With r²SCAN, we obtain for Ni2PdSn2 [P3m1] (+1.5% (0001) biaxial strain) a density of states within about 0.2 eV of the Fermi level of 0.438 states/eV per atom, an energy relative to the unstrained cell of 6.461 meV/atom and a mean in-plane stress, positive in tension of 4.285 GPa.
With GGA-PBEsol, we obtain for Mg2Lu2Pt3 [R-3m] a volume of 19.6 Å³ per atom.